Calculated properties

crystal & case & method & remark & result \\
\hline
α-cristobalite SiO$_{2}$(101) with single silanols (one OH per surface Si) at 4.9 per nm² & reaction O-Mn(EtCp)* + NH3 → O-Mn(NH2)* + EtCpH (co-reactant's ligand exchange; following O-H* + Mn(EtCp)2 → O-Mn(EtCp)* + EtCpH; the grafted Mn is bonded to one O and one OH of the surface), 1.63 nm² slab cell & transition-state theory on RPBE//r²SCAN+rVV10 & r2SCAN+rVV10 missed its lab check on barriers; a lower path may exist & log10 of the rate constant of crossing the barrier in s⁻¹ (from the adsorbed state, 300 °C) 4.2; log10 of the rate constant of crossing the barrier in s⁻¹ (from the adsorbed state, 400 °C) 5.4 \\
α-Al$_{2}$O$_{3}$(0001) hydroxylated to 15.3 bridging OH/nm² & reaction O-H* + GeH4 → O-GeH3* + H2 (first ligand exchange), periodic cell with a 1.37 nm² cross section & transition-state theory on rev-vdW-DF2//r²SCAN+rVV10 & r2SCAN+rVV10 missed its lab check on barriers & log10 of the rate constant of crossing the barrier in s⁻¹ (from the adsorbed state, 300 °C) -6.1; log10 of the rate constant of crossing the barrier in s⁻¹ (from the adsorbed state, 400 °C) -3.6 \\
Ge(100)-2×1 with each dimer capped by one OH and one H and all OH aligned along one side of the row & etch step (*Ge)2(*GeH)Ge(OH) + HF(g) + H2O(g) → (*Ge)2GeF(OH) + *GeH2 + H2O(g) (HF breaking the Ge-Ge dimer bond, with H2O as the proton's relay), at the Ge initially bonded to O at 1.80 Å and to Ge at 2.44, 2.45 and 2.51 Å, breaking its 2.51 Å bond, 1.28 nm² cell & transition-state theory on HSE06-D3(BJ)//r²SCAN+rVV10 with a ωB97M-V cluster correction & r2SCAN+rVV10 missed its lab check on barriers; a higher saddle may lie on the way & log10 of the rate constant of crossing the barrier in s⁻¹ (from the adsorbed state, 25 °C) -22.6; log10 of the rate constant of crossing the barrier in s⁻¹ (from the adsorbed state, 250 °C) -7.0; log10 of the rate constant of crossing the barrier in s⁻¹ (from the adsorbed state, 600 °C) 1.3 \\
amorphous Si$_{3}$N$_{4}$ substrate covered with NH$_{2}$ at 4.3 per nm² and NH at 4.3 per nm² & etch step (*N)SiF3 + HF(g) + NH3(g) → *NH + NH3(g) + SiF4(g) (HF breaking the last Si-N back bond, with NH3 as the proton's relay; once the site has reacted with 2 HF), Si site, reactant r(Si-F) = 1.57, 1.58, 1.59 Å and r(Si-N) = 1.68 Å, rupture of the 1.68 Å bond, A$_{cell}$ = 1.16 nm² & transition-state theory on rev-vdW-DF2//r²SCAN+rVV10 & r2SCAN+rVV10 missed its lab check on barriers; a higher saddle may lie on the way; a lower path may exist; its edge-sharing tetrahedra may be unusually reactive; one patch of a glass that a learned potential made; one site of one small amorphous model; the reference surface relaxed to a lower form; the surface is metastable, as it has a lower form & log10 of the rate constant of crossing the barrier in s⁻¹ (from the adsorbed state, 25 °C) -27.6; log10 of the rate constant of crossing the barrier in s⁻¹ (from the adsorbed state, 250 °C) -10.7; log10 of the rate constant of crossing the barrier in s⁻¹ (from the adsorbed state, 600 °C) -1.7 \\